Computed values

crystal & space group & theory & result \\
\hline
Sn₂MgSc & I4/mmm, tetragonal & r2SCAN & absorptive part of the interband relative permittivity at 3 eV 16; absorptive part of the interband relative permittivity at 5 eV 8.3 \\
RhCo₂Hf₃ & P4/mmm, tetragonal & r2SCAN & absorptive part of the interband relative permittivity at 0.5 eV 55; absorptive part of the interband relative permittivity at 0.75 eV 33; absorptive part of the interband relative permittivity at 1 eV 24; absorptive part of the interband relative permittivity at 1.25 eV 16; absorptive part of the interband relative permittivity at 1.5 eV 13; absorptive part of the interband relative permittivity at 2 eV 13 \\
Ga₂Pt₃ & P6₃/mmc, hexagonal & r2SCAN & absorptive part of the interband relative permittivity at 3 eV 18; absorptive part of the interband relative permittivity at 5 eV 6.6 \\
AgPd₂Ca₃ & P4/mmm, tetragonal & r2SCAN & absorptive part of the interband relative permittivity at 0.5 eV 20; absorptive part of the interband relative permittivity at 0.75 eV 28; absorptive part of the interband relative permittivity at 1 eV 50; absorptive part of the interband relative permittivity at 1.25 eV 38; absorptive part of the interband relative permittivity at 1.5 eV 16; absorptive part of the interband relative permittivity at 2 eV 5.9 \\
Cu2InGa2 & P63/mmc & r2SCAN & absorptive part of the interband relative permittivity at 3 eV 8.1; absorptive part of the interband relative permittivity at 5 eV 5.1 \\
PtRh₂W & Amm2, orthorhombic & r2SCAN & absorptive part of the interband relative permittivity at 0.5 eV 84; absorptive part of the interband relative permittivity at 0.75 eV 49; absorptive part of the interband relative permittivity at 1 eV 41; absorptive part of the interband relative permittivity at 1.25 eV 38; absorptive part of the interband relative permittivity at 1.5 eV 40; absorptive part of the interband relative permittivity at 2 eV 42 \\
TiPd₃Se₄ & P4̄3m, cubic & r2SCAN+rVV10 & absorptive part of the interband relative permittivity at 3 eV 7.3; absorptive part of the interband relative permittivity at 5 eV 4.1 \\
Zr2InSb3 & P-4m2 & r2SCAN & absorptive part of the interband relative permittivity at 3 eV 24; absorptive part of the interband relative permittivity at 5 eV 13 \\
Zn₅Sm & P6/mmm, hexagonal & r2SCAN & absorptive part of the interband relative permittivity at 3 eV 22; absorptive part of the interband relative permittivity at 5 eV 8.0 \\
IrPtTe₃ & R3̄m, rhombohedral & r2SCAN+rVV10 & absorptive part of the interband relative permittivity at 0.5 eV 65; absorptive part of the interband relative permittivity at 0.75 eV 37; absorptive part of the interband relative permittivity at 1 eV 23; absorptive part of the interband relative permittivity at 1.25 eV 16; absorptive part of the interband relative permittivity at 1.5 eV 18; absorptive part of the interband relative permittivity at 2 eV 16 \\
Rh₄MgLa₂Sb₃ & P4̄m2, tetragonal & r2SCAN & absorptive part of the interband relative permittivity at 0.5 eV 58; absorptive part of the interband relative permittivity at 0.75 eV 43; absorptive part of the interband relative permittivity at 1 eV 28; absorptive part of the interband relative permittivity at 1.25 eV 22; absorptive part of the interband relative permittivity at 1.5 eV 15; absorptive part of the interband relative permittivity at 2 eV 15 \\
Au₂BaSi₂ & Fddd, orthorhombic & r2SCAN & absorptive part of the interband relative permittivity at 0.5 eV 55; absorptive part of the interband relative permittivity at 0.75 eV 41; absorptive part of the interband relative permittivity at 1 eV 28; absorptive part of the interband relative permittivity at 1.25 eV 17; absorptive part of the interband relative permittivity at 1.5 eV 16; absorptive part of the interband relative permittivity at 2 eV 14 \\
ScRuZn4 & F-43m & r2SCAN & absorptive part of the interband relative permittivity at 3 eV 24; absorptive part of the interband relative permittivity at 5 eV 6.8 \\
Ca₆Ge₂ON & Fm3̄m, cubic & r2SCAN & absorptive part of the interband relative permittivity at 0.5 eV 7.8; absorptive part of the interband relative permittivity at 0.75 eV 3.7; absorptive part of the interband relative permittivity at 1 eV 2.6; absorptive part of the interband relative permittivity at 1.25 eV 2.0; absorptive part of the interband relative permittivity at 1.5 eV 1.1; absorptive part of the interband relative permittivity at 2 eV 1.7 \\
RhSi₄As₄ & P1, triclinic & r2SCAN & absorptive part of the interband relative permittivity at 0.5 eV 34; absorptive part of the interband relative permittivity at 0.75 eV 17; absorptive part of the interband relative permittivity at 1 eV 10; absorptive part of the interband relative permittivity at 1.25 eV 7.0; absorptive part of the interband relative permittivity at 1.5 eV 5.1; absorptive part of the interband relative permittivity at 2 eV 3.9 \\
CoRb₄H₆ & Im3̄m, cubic & r2SCAN & absorptive part of the interband relative permittivity at 0.5 eV 1.0; absorptive part of the interband relative permittivity at 0.75 eV 1.2; absorptive part of the interband relative permittivity at 1 eV 0.71; absorptive part of the interband relative permittivity at 1.25 eV 0.58; absorptive part of the interband relative permittivity at 1.5 eV 1.1; absorptive part of the interband relative permittivity at 2 eV 0.68 \\
Ga₆Ir₅ & Immm, orthorhombic & r2SCAN & absorptive part of the interband relative permittivity at 0.5 eV 60; absorptive part of the interband relative permittivity at 0.75 eV 32; absorptive part of the interband relative permittivity at 1 eV 16; absorptive part of the interband relative permittivity at 1.25 eV 15; absorptive part of the interband relative permittivity at 1.5 eV 20; absorptive part of the interband relative permittivity at 2 eV 24 \\
Y3Tl5 & Cmcm & r2SCAN & absorptive part of the interband relative permittivity at 3 eV 13; absorptive part of the interband relative permittivity at 5 eV 7.0 \\
ordered La₃SbSe₁.₅S₀.₅ & C2/m, monoclinic & r2SCAN+rVV10 & absorptive part of the interband relative permittivity at 3 eV 5.5; absorptive part of the interband relative permittivity at 5 eV 7.2 \\
Pt₂RhYGe₂ & P3̄m1, trigonal & r2SCAN & absorptive part of the interband relative permittivity at 3 eV 9.1; absorptive part of the interband relative permittivity at 5 eV 8.9 \\
CuSmSi & P6₃/mmc, hexagonal & r2SCAN & absorptive part of the interband relative permittivity at 0.5 eV 11; absorptive part of the interband relative permittivity at 0.75 eV 25; absorptive part of the interband relative permittivity at 1 eV 57; absorptive part of the interband relative permittivity at 1.25 eV 34; absorptive part of the interband relative permittivity at 1.5 eV 22; absorptive part of the interband relative permittivity at 2 eV 9.2 \\
Al₄BeSc₅ & P4/mmm, tetragonal & r2SCAN & absorptive part of the interband relative permittivity at 3 eV 14; absorptive part of the interband relative permittivity at 5 eV 6.4 \\
GaCo₂La₆ & Immm, orthorhombic & r2SCAN & absorptive part of the interband relative permittivity at 3 eV 15; absorptive part of the interband relative permittivity at 5 eV 5.4 \\
TaTi₃N₄ & Pm3̄m, cubic & r2SCAN & absorptive part of the interband relative permittivity at 0.5 eV 35; absorptive part of the interband relative permittivity at 0.75 eV 11; absorptive part of the interband relative permittivity at 1 eV 6.0; absorptive part of the interband relative permittivity at 1.25 eV 4.6; absorptive part of the interband relative permittivity at 1.5 eV 3.8; absorptive part of the interband relative permittivity at 2 eV 1.6 \\